Calculated properties

r2SCAN+rVV10 predicts that Sn2TeSe (R3m) has a colour CIELAB (L*) of 77, a colour CIELAB (a*) of 1, a colour CIELAB (b*) of 1 and a colour CIELAB (C*) of 2. r2SCAN gives Ti6SiN4 (Cmcm) a shear modulus of 133 GPa, a Young's modulus of 333 GPa, a Poisson ratio of 0.25, a density of 5.05 g/cm³, a hydrostatic bulk modulus of 222 GPa and a universal anisotropy index of 0.29. r2SCAN with spin–orbit coupling predicts that C17H14O6S (P-1) has a valence spin splitting of 0.00 meV, a valence spin splitting coefficient α of 0.00 eV Å, a conduction spin splitting of 0.00 meV and a conduction spin splitting coefficient α of 0.00 eV Å. r2SCAN predicts that ZnIrSc (Cmcm, No. 63) has a bulk modulus of 143 GPa. r2SCAN gives Pd<sub>2</sub>RhFe (P4mm, No. 99) a net moment of 1.23 μB per atom. HSE06 gives IrTlBr<sub>6</sub> (C2/m, No. 12) a computed band gap of 1.52 eV. r2SCAN+rVV10 gives LiTl<sub>2</sub>CmCl<sub>6</sub> (P-1, No. 2) an energy above hull of 42 meV/atom, a cohesive energy of 3.79 eV/atom, a density of 5.42 g/cm³, a net moment of 0.00 μB per formula unit and a formation energy with spin-orbit coupling of -1.905 eV/atom. r2SCAN shifted to the HSE06 gap gives Ag9AlS6 (P1) a computed onset above band gap of 0.09 eV, an onset of direct absorption at 10 per μm of 2.44 eV, a direct absorption at 589 nm of 7.4 per μm and an efficiency of an ideal solar cell 0.5 μm thick by direct absorption of 28.5 %. r2SCAN predicts that Sr2PtZn7 (P-4m2) has a states at the Fermi level per eV per atom of its element (Sr 4d) of 0.73, a states at the Fermi level per eV per atom of its element (Pt 5d) of 0.23 and a states at the Fermi level per eV per atom of its element (Zn 3d) of 0.007. r2SCAN predicts that HfFe2Pd8 (C2/m) has a magnetisation of 0.53 T and a spin polarisation at Fermi level of -25 %. r2SCAN predicts that CaCu5-type Pt<sub>5</sub>Nd has a states at the Fermi level per eV per atom of its element (Nd 5d) of 0.26 and a states at the Fermi level per eV per atom of its element (Pt 5d) of 0.62. r2SCAN gives ZnCuSrSi<sub>2</sub> (I-4m2, No. 119) a mean Bader charge (Sr) of 1.35 e, a mean Bader charge (Cu) of -0.21 e, a mean Bader charge (Zn) of 0.08 e and a mean Bader charge (Si) of -0.61 e. r2SCAN gives Er2ReB6 (Pbam) an electrons per atom (filled shells, Er 5d) of 2.1, a band centre from the Fermi level (filled shells, Er 5d) of -3.55 eV, an electrons per atom (filled shells, Re 5d) of 5.7, a band centre from the Fermi level (filled shells, Re 5d) of -2.57 eV, an electrons per atom (filled shells, B 2p) of 2.5 and a band centre from the Fermi level (filled shells, B 2p) of -3.95 eV. r2SCAN+rVV10 gives ReCl<sub>2</sub>F<sub>6</sub> (Pc, No. 7) a mean Bader charge (Re) of 3.26 e, a mean Bader charge (Cl) of 0.03 e and a mean Bader charge (F) of -0.55 e. r2SCAN predicts that Ag8SeS2 (C2/m) has a mean Bader basin volume (Ag) of 18.5 Å³, a mean Bader basin volume (Se) of 25.5 Å³ and a mean Bader basin volume (S) of 21.8 Å³. r2SCAN+rVV10 shifted to the HSE06 gap gives C<sub>9</sub>H<sub>24</sub>Ga<sub>2</sub>N<sub>2</sub> (P2/c, No. 13) an onset of direct absorption at 1 per μm of 6.18 eV, a computed onset above band gap of 0.06 eV, an onset of direct absorption at 10 per μm of 6.84 eV, a direct absorption at 589 nm of 0.00 per μm and an efficiency of an ideal solar cell 0.5 μm thick by direct absorption of 0.0 %. r2SCAN gives Pt<sub>4</sub>La<sub>2</sub>Si<sub>3</sub>Sb (P-4m2, No. 115) an elastic constant (C11) of 200 GPa, an elastic constant (C12) of 90.5 GPa, an elastic constant (C13) of 126 GPa, an elastic constant (C33) of 189 GPa, an elastic constant (C44) of 56.3 GPa and an elastic constant (C66) of 33.2 GPa. r2SCAN predicts that Ga<sub>2</sub>Cu<sub>4</sub>Ba (I4/mcm, No. 140) has an energy of formation of -0.17 eV per atom. r2SCAN gives Cd<sub>2</sub>LuSbO<sub>6</sub> (R3, No. 146) an electron density of states mass of 0.28 m_e, an effective density of conduction states at 300 K of 3.6e+18 per cm³, a distance to the next conduction band of 3.13 eV, a hole mass of 3.9 m_e, a hole density of states mass of 5.9 m_e and an effective density of valence states at 300 K of 3.6e+20 per cm³. r2SCAN gives Ti<sub>5</sub>Sb (P-62m, No. 189) an electrons per atom (filled shells, Ti 3d) of 3.0, a band centre from the Fermi level (filled shells, Ti 3d) of -1.36 eV, an electrons per atom (filled shells, Sb 5s) of 1.5, a band centre from the Fermi level (filled shells, Sb 5s) of -10.84 eV, an electrons per atom (filled shells, Sb 5p) of 3.8 and a band centre from the Fermi level (filled shells, Sb 5p) of -4.37 eV. r2SCAN predicts that Ti5SiSb2 (I4/mcm) has an elastic constant (C11) of 247 GPa, an elastic constant (C12) of 92.8 GPa, an elastic constant (C13) of 69.1 GPa, an elastic constant (C33) of 226 GPa, an elastic constant (C44) of 58.3 GPa and an elastic constant (C66) of 91.5 GPa. r2SCAN+U+rVV10 predicts that CrCl<sub>3</sub>·6H<sub>2</sub>O (R-3c, No. 167) has a nearest neighbours (O–H) of 0.99 Å, a nearest neighbours (Cr–O) of 1.97 Å and a nearest neighbours (H–Cl) of 2.02 Å. r2SCAN predicts that In<sub>3</sub>Zr<sub>5</sub>Se (P6<sub>3</sub>/mcm, No. 193) has a states at the Fermi level per eV per atom of its element (Zr 4d) of 0.93, a states at the Fermi level per eV per atom of its element (In 5s) of 0.004, a states at the Fermi level per eV per atom of its element (In 5p) of 0.17 and a states at the Fermi level per eV per atom of its element (Se 4p) of 0.089. r2SCAN gives Na2Cu2S3 (C2/m) a mean Bader basin volume (Na) of 9.0 Å³, a mean Bader basin volume (Cu) of 13.1 Å³ and a mean Bader basin volume (S) of 27.2 Å³.